Simulation summary

a mean-field microkinetic model on optB88-vdW//rev-vdW-DF2 (worse than guessing on published processes) predicts that thermal ALD of iridium on Ir(111) by successive exposures to Ir(N,N'-dimethylacetamidinate)(CO)₂, CH₃CH₂I and H₂ (doses: 10 Pa for 2 s then 100 Pa for 10 s then 100 Pa for 10 s, with 5 s purges, Me-amd: N,N'-dimethylacetamidinate) (remark: this model missed its lab check; the model has no sink for the precursor's carbon, so any that stays limits growth; no growth of Ir, with solid C favoured; that may be false, as this functional puts deposition too far uphill; not yet steady) has a net Ir growth per cycle (100 °C) of 0.084 atoms/nm². a mean-field microkinetic model on r²SCAN+rVV10//rev-vdW-DF2 (worse than guessing on published processes) predicts that the thermal ALD recipe for IrSi on silicon-terminated IrSi(011) (axis convention b < a < c) with Ir(acetylacetonate)(CO)₂ dosed before Si₃H₈ (doses: 10 Pa for 2 s then 100 Pa for 10 s, with 5 s purges, acac: acetylacetonate) (remark: this model missed its lab check; growth from the precursor alone may be false; the precursor already loosens a ligand as it lands; the model has no sink for the precursor's carbon, so any that stays limits growth; saturation is unsure, as dense layers rebuild the surface; no growth of IrSi, with solid SiO2 favoured; that may be false, as this functional puts deposition too far uphill) has a net Ir growth per cycle (200 °C) of 0.00 atoms/nm² and a net Si growth per cycle (200 °C) of 0.00 atoms/nm².